Calculated properties

Nb5Re3 (Im-3m), interstitial O / revTPSS / net cell magnetic moment change ΔM for one added O atom 0.00 μ_B
CrSi2-type niobium digermanide, point defect O<sub>i</sub> / DFT (r2SCAN) / net cell magnetic moment change ΔM for one added O atom 0.00 μ_B
Nb<sub>3</sub>B<sub>2</sub> (P4/mbm, tetragonal), point defect O<sub>i</sub> / MS2 / net cell magnetic moment change ΔM for one added O atom 0.00 μ_B